Calculated properties

formula, system, method, remark, result
the reaction PF2O* → PFO* + F* on Ir(111), -, harmonic transition-state theory on optB88-vdW//rev-vdW-DF2, the same calculation in rev-vdW-DF2 missed its lab check on barriers, "log10 of the forward rate constant in s⁻¹ (200 °C) -1.9; log10 of the forward rate constant in s⁻¹ (300 °C) 0.7; log10 of the forward rate constant in s⁻¹ (400 °C) 2.5; log10 of the backward rate constant in s⁻¹ (300 °C, per site at unit coverages) 6.7"
transition state for Si(CH3)3(OCH3) + cyclo[CH2SiH2CH2SiH2] → Si(CH3)3(CH2SiH2CH2SiH2OCH3) in the gas phase, singlet path; second reactant: a molecular model of a carbosilane ring of two Si; surface modeled: a low-k organosilicate, ωB97X-D3(BJ), -, Si-O distance (breaking bond) 1.81 Å; Si-O Mayer bond order (breaking bond) 0.65; Si-C distance (breaking bond) 2.38 Å; Si-C Mayer bond order (breaking bond) 0.44; Si-C distance (forming bond) 2.49 Å; Si-C Mayer bond order (forming bond) 0.39